The C_O–Ti_Hf center in baddeleyite-type hafnium(IV) oxide (charge +1, spin 1/2, on the O site with 3 Hf at a mean 2.08 Å, about C1 symmetry, nucleus: Ti with 1 C at 1.96 Å and 6 O at 1.99 to 2.23 Å, part of the defect, 1.96 Å from the atom with the most spin) was studied in DD-PBE0 on HSE06 geometries (remark: transition-metal guests' couplings missed their lab check; this charge is never the stable one; much of the isotropic part may be the PAW potential's error; the orbital term is left out, and may be large), where its isotropic ⁴⁷Ti hyperfine coupling a equals 2.53 MHz. The Te primary knock-on atom (PKA) in diantimony tritelluride (Sb2Te3) (tetradymite structure, recoil atom with 3 Sb bonds, 140-atom supercell at 0 K, r2SCAN+rVV10 equilibrium lattice, kicked along [-1 0.34 0.66 -0.45], 100° off the nearest bond, line of flight 1.7 Å from the Te atom 3.5 Å ahead, one trajectory, recoil energy 17.2 eV) was studied in r2SCAN molecular dynamics, where its potential energy over the perfect crystal's (at 881.63 fs) equals 6.42 eV. An ordered monolayer of the silanetriol C12H25F3O3Si (O-H* + R-Si(OH)3 → O-Si(OH)2R* + H2O, R = 12,12,12-trifluorododecyl) on β-Si3N4(0001) with 6.0 OH and 6.0 NH per nm² (4 molecules per nm², 2 per cell) was studied in rev-vdW-DF2 (remark: not checked against measurements; the silanes aren't cross-linked; the uncoated surface has a lower, rebuilt form), where its reaction energy per molecule (from the uncoated surface and the gas, negative if favourable) equals -1.10 eV and its reaction energy per area (from the uncoated surface and the gas, negative if favourable) equals -4.4 eV/nm². Within PW6B95-D3(BJ)//ωB97X-D3(BJ), the gas-phase abstraction Co(EtCp)2 + H → Co(cyclo[C(CHCH3)CHCHCHCH])(EtCp) + H2 (remark: the same calculation in ωB97M-V missed its lab check on activation energies) is found to have an activation enthalpy at 298 K (from separated reactants, triplet path) of 3.9 kJ/mol. B on Si's site next to Mg on Si's site in 4H-SiC (P63mc) (4H polytype, charge 0, spin 3/2, on the quasi-cubic site of Si and the quasi-cubic site of Si, about C1 symmetry, nucleus: C with 3 Si at 1.85 to 1.87 Å and 1 Mg at 2.12 Å, 3.52 Å from the atom with the most spin, mean of 2 alike) was studied in PBEsol on HSE06 geometries (remark: the ground state is unsure), where its isotropic ¹³C hyperfine coupling a equals 7.39 MHz, its axial ¹³C hyperfine coupling b (A∥ = a + 2b) equals 9.28 MHz and its net spin on the atom (in its Voronoi cell) equals 0.323 electrons. Within DFT-r2SCAN, a near-interface V_Al in a pseudomorphic Al0.25Ga0.75N/GaN(0001) heterostructure (4.2 Å into the Al0.25Ga0.75N from interface 1, the Ga face, (0001), of GaN against Al0.25Ga0.75N, at a site bonded to 4 N, Fermi level at the VBM of GaN, against fcc Al) (remark: one site in one model; not checked against measurements) is found to have a formation energy (charge 0) of 9.35 eV, a formation energy (charge -1) of 10.34 eV, a formation energy (charge -2) of 11.71 eV and a formation energy (charge -3) of 13.38 eV. Within harmonic transition-state theory on rev-vdW-DF2, the elementary step Si3H8* → SiH3SiHSiH3* + H* on the Ni/Si-terminated NiSi(111) surface precovered by 1.9 acac nm⁻² (1.54 nm² cell, acac: acetylacetonate) (remark: this method missed its lab check on clean surfaces' barriers; any barrier to entering the layer is left out) is found to have a log10 of the reaction probability per collision from the gas (300 °C, if the layer doesn't block it) of -0.5. Within DFT-HSE06, Ag_Ga in hexagonal gallium mononitride (charge -1, spin 1/2, about C3v symmetry, nucleus: Ga with 4 N at 1.88 to 1.96 Å, 3.87 Å from the atom with the most spin, mean of 6 alike) is found to have a quadrupole coupling eQVzz/h of ⁶⁹Ga of -18.3 MHz, a field-gradient asymmetry η of 0.23, a net spin on the atom (in its Voronoi cell) of -0.001 electrons and a net p spin on the atom (in its PAW sphere) of -0.001 electrons. Within transition-state theory on r2SCAN+rVV10, the reaction PH2C(CH3)3(g) → PHC(CH3)3* + H* (dissociative adsorption) at two atoms of one trimer (bare As and bare As) on clean InAs (111)B substrate with the (2×2) surface structure (cell cross-section 1.92 nm² parallel to the surface) (remark: this method missed its lab check on barriers; a lower path may exist) is found to have a log10 of the rate constant of crossing the barrier in s⁻¹ (from the adsorbed state, 400 °C) of 2.9, a log10 of the rate constant of crossing the barrier in s⁻¹ (from the adsorbed state, 550 °C) of 4.8 and a log10 of the rate constant of crossing the barrier in s⁻¹ (from the adsorbed state, 700 °C) of 6.1. Mn substituting for Ru at the RuAl(110)/Si-terminated 3C-SiC(111) coincidence interface (solute at the most open of the Ru sites, 1.64 nm² of interface per solute, matching 13:20 surface unit cells, rotated 16.1°, SiC at 0.8% and -1.3% strain) was studied in DFT-r2SCAN (remark: not checked against measurements; an idealized interface, with no sites tried inside the SiC), where its segregation energy from a substitutional site in bulk RuAl (negative if bound) equals 0.45 eV. The recoil ejection of MoCl from the surface of (110) surface of molybdenum, initially bare, with 3.6 chlorine atoms added per square nanometer (outward normal recoil on the MoCl moiety as a whole, bridging ligands shared with neighbours included, surface coordination 10 Mo-Mo/2 Cl-Mo, Mo 1.92 Å down from the highest atom, 0.84 nm² surface cell, 0 K, 9.604 eV, one trajectory) was studied in r2SCAN molecular dynamics, where its magnetic moment within the MoCl's atomic spheres (at 146.63 fs) equals 3.92 μB, its magnetic moment within the MoCl's atomic spheres (at 186.82 fs) equals 3.93 μB and its magnetic moment within the MoCl's atomic spheres (at 235.14 fs) equals 4.06 μB. Within r2SCAN+rVV10, the reaction ZrCl4 → ZrCl3* + Cl* (dissociative adsorption) on bare (0001) face of low quartz (SiO2) terminated by siloxane groups (calculated in a cell of 1.44 square nanometers) (remark: not checked against measurements) is found to have an adsorption energy before reaction (negative if bound) of -0.41 eV and a reaction energy (from the separated reactants to the product, at the best site found) of 2.99 eV. Within RPBE//rev-vdW-DF2, the reaction SiH2I2* → SiHI2* + H* on Si-terminated Mo3Si(110) precovered with 7.4 Br per nm² (1.35 nm² cell) (remark: not checked against measurements; the layer rearranges into a higher form than its reference, and a lower one may exist; an adsorbed state may be short-lived) is found to have a reaction energy (each species adsorbed separately) of 1.82 eV. the gas-phase reaction (C5H5)Ta(CO)4 + HI → TaI(CO)4 + C5H6 was studied in ωB97X-D3(BJ), where its transition-state entropy at 298 K and 1 bar (relative to the separated reactants, singlet path) equals -157.1 J/(mol K) and its zero-point contribution to the transition-state enthalpy (relative to the separated reactants, singlet path) equals 5.7 kJ/mol. The reaction O-AlMe(OiPr)* + O3 → O-AlMe(OCMe2-OOOH)* (oxidant's insertion; following O-H* + AlMe2(OiPr) → O-AlMe(OiPr)* + CH4; the grafted Al is bonded to one O and one OH of the surface) on OH-terminated α-Al2O3(0001) with a bridging-OH coverage of 15.3 per nm² (cell cross-section 1.37 nm² parallel to the surface) was studied in RPBE//r2SCAN+rVV10 (remark: not checked against measurements; an electron probably moves on adsorption; its electronic state is in doubt; the surface has already gained unpaired spins), where its adsorption energy before reaction (negative if bound) equals -0.29 eV. A neutral Ge atom on Ga's site in clean GaAs (111)B substrate with the (2×2) surface structure (cell cross-section 1.66 nm² parallel to the surface) was studied in HSE06-D3(BJ)//r2SCAN+rVV10 (remark: r2SCAN+rVV10 missed its lab check; includes a rearrangement of the surface), where its segregation energy from the sixth atomic layer to the second atomic layer (negative if favourable) equals -0.30 eV.